* AsB$_{2}$InP$_{2}$ (P3m1), Se atom occupying an As lattice site, substituted fraction x = 1/4: HSE mean density of states in a window of roughly ±0.4 eV centred on E$_{F}$ 0.148 states/eV per atom
* Sr3Fe2SnO9 (P-3): HSE mean density of states in a window of roughly ±0.4 eV centred on E$_{F}$ 0.053 states/eV per atom, spin polarisation in the vicinity of the Fermi level 94.12 %, highest spin moment of any atom 3.643 μB
* trigonal BaSi2 (P-3m1), neutral H interstitial, 27-atom cell: r²SCAN (remark: doubtful) mean density of states in a window of roughly ±0.4 eV centred on E$_{F}$ 0.244 states/eV per atom
* Mn3SnN (Pm-3m): AM05 mean density of states in a window of roughly ±0.4 eV centred on E$_{F}$ 0.966 states/eV per atom, spin polarisation in the vicinity of the Fermi level -23.14 %, highest spin moment of any atom 0.849 μB; vs lab value: Mn3SnN (T1 tetragonal (c/a > 1)): ordered moment 3.5 μB (for Mn, Mn(III) site, approximate, preliminary data, neutron diffraction)
* MoPt$_{2}$Si$_{3}$ (Pmc2$_{1}$), Ag atom occupying a Pt lattice site (10-fold site), substituted fraction x = 1/8: GGA-PBEsol mean density of states in a window of roughly ±0.4 eV centred on E$_{F}$ 0.249 states/eV per atom
* Cu$_{2}$Ga$_{9}$Sc$_{3}$ (C2/m), Hf atom occupying a Sc lattice site (next to 2 Cu and 10 Ga), substituted fraction x = 1/6: r²SCAN mean density of states in a window of roughly ±0.4 eV centred on E$_{F}$ 0.305 states/eV per atom
* Se$_{3}$Ta (P2$_{1}$/m): optB88-vdW mean density of states in a window of roughly ±0.4 eV centred on E$_{F}$ 0.194 states/eV per atom
* Hf2Rh6C (Fm-3m): mBEEF mean density of states in a window of roughly ±0.4 eV centred on E$_{F}$ 0.518 states/eV per atom
* Co$_{2}$GeLi (P4/mmm): BEEF-vdW mean density of states in a window of roughly ±0.4 eV centred on E$_{F}$ 0.805 states/eV per atom
* BaRh2B2 (I4/mmm), neutral B interstitial, 25-atom cell: mBEEF mean density of states in a window of roughly ±0.4 eV centred on E$_{F}$ 0.323 states/eV per atom
* B$_{2}$Ca$_{3}$PdPt$_{6}$ (C2/m), Al atom occupying a Pt lattice site, substituted fraction x = 1/18: r²SCAN+rVV10+SOC mean density of states in a window of roughly ±0.4 eV centred on E$_{F}$ 0.288 states/eV per atom
* N$_{2}$SrZr (Imma): r²SCAN-L mean density of states in a window of roughly ±0.4 eV centred on E$_{F}$ 0.198 states/eV per atom